Ta$_{3}$CoB$_{4}$ in Pmmn, orthorhombic was studied in r2SCAN, where its mass density equals 12.91 g/cm³, its energy above the convex hull of competing phases equals 43 meV/atom, its cohesion energy equals 7.38 eV atom⁻¹ and its DOS(E$_{F}$) equals 0.26 per eV per atom. YAsO4 in Cmcm was studied in r2SCAN, where its calculated E$_{gap}$ equals 4.66 eV. Within r2SCAN, the (112) surface of Hf3Se in Cmcm is found to have a work function of 3.88 eV. SrCoO$_{2}$F in P2$_{1}$, monoclinic was studied in r2SCAN+U, where its total magnetic moment per atom equals 0.00 Bohr magnetons per atom. Within r2SCAN, SrCaZnGeS$_{5}$ in Pca2$_{1}$, orthorhombic is found to have a volume of 22.8 Å³ per atom. Mo3O5 in P-1 was studied in r2SCAN+U, where its largest atomic magnetic moment equals 0.72 Bohr magnetons and its spontaneous magnetization equals 0.00 T. Within r2SCAN, YZrSbO6 in P21/c (no spin) is found to have a calculated minimum vertical gap between the valence and conduction bands of 3.39 eV. Within r2SCAN+rVV10, Y2RuO5(O2) in Pmc21 is found to have a total magnetic moment per atom of 0.20 Bohr magnetons per atom. Within r2SCAN, Sc5C3As in Cmcm is found to have a formation energy per atom of -0.86 eV atom⁻¹. Within r2SCAN, the (01$\bar{1}$5) facet of Ta$_{3}$C$_{2}$ in R$\bar{3}$m, rhombohedral is found to have a work function of 4.01 eV. Within HSE06, Li$_{3}$CuTe$_{2}$ in P$\bar{4}$m2, tetragonal is found to have a calculated minimum vertical gap between the valence and conduction bands of 2.60 eV. Within r2SCAN, Y$_{2}$BiSe in P6$_{3}$/mmc, hexagonal is found to have a formation energy per atom of -1.53 eV atom⁻¹. BaFe$_{6}$As$_{4}$O$_{20}$ in Pm, monoclinic was studied in r2SCAN+U, where its mass density equals 3.89 g/cm³. Within diffusion Monte Carlo on cohesion (with LDA's fixed nodes), B2O2S in Cm is found to have a cohesive energy E$_{coh}$ from diffusion quantum Monte Carlo of 5.95 eV atom⁻¹. Within r2SCAN+rVV10, AlCrO$_{4}$F in C2/m, monoclinic is found to have a total magnetic moment per atom of 0.00 Bohr magnetons per atom. Within r2SCAN+rVV10, ScHf3N5 in Cmcm is found to have a total magnetic moment per atom of 0.00 Bohr magnetons per atom. Within r2SCAN, MgMoCo in P6$_{3}$/mmc, hexagonal is found to have a mass density of 6.87 g/cm³, an energy above the convex hull of competing phases of 336 meV/atom, a cohesion energy of 3.69 eV atom⁻¹ and a DOS(E$_{F}$) of 0.53 per eV per atom. Zn$_{2}$WO$_{5}$ in I4$_{1}$/amd, tetragonal was studied in r2SCAN, where its volume equals 13.4 Å³ per atom. Within r2SCAN, MnGe in P6/mmm, hexagonal is found to have a volume of 15.2 Å³ per atom. Within r2SCAN+U, Mo$_{8}$O$_{21}$ in R$\bar{3}$m, rhombohedral is found to have a total magnetic moment per atom of 0.00 Bohr magnetons per atom. spinel ZnFe2O4 in Fd-3m was studied in r2SCAN+U, where its calculated E$_{gap}$ equals 1.89 eV. As measured, it has a band gap of 1.96 eV. Within r2SCAN, Li2Hf2IrPtAlSn in I212121 is found to have a volume of 16.1 Å³ per atom. Within r2SCAN, Li$_{7}$O$_{2}$ in P2$_{1}$/m, monoclinic is found to have a mass density of 1.10 g/cm³, an energy above the convex hull of competing phases of 75 meV/atom, a cohesion energy of 3.10 eV atom⁻¹ and a DOS(E$_{F}$) of 0.16 per eV per atom. Mg$_{3}$NiSb in P$\bar{3}$m1, trigonal was studied in r2SCAN+rVV10, where its total magnetic moment per atom equals 0.00 Bohr magnetons per atom.